Within PBEsol, Cu4InAl [C2/m] is found to have a computed band gap of 0.00 eV.
tetragonal Hf₂ZrGeO₈ [I4̄2m] was studied in PBEsol, where its volume equals 10.7 Å³ per atom.
Au2SiSe3 [Cc] was studied in rVV10 (remark: doubtful: it includes the strain energy of another functional's geometry), where its formation energy equals -0.08 eV per atom.
cubic Laves phase uranium dialuminide (+2% uniaxial strain along [001]) was studied in PBEsol, where its density of states within about 0.2 eV of the Fermi level equals 1.811 states/eV per atom, its spin polarisation near the Fermi level equals 37.36 %, its largest spin moment on one atom equals 1.995 μB, its energy relative to the unstrained cell equals 4.464 meV/atom and its uniaxial stress, positive in tension equals 3.759 GPa.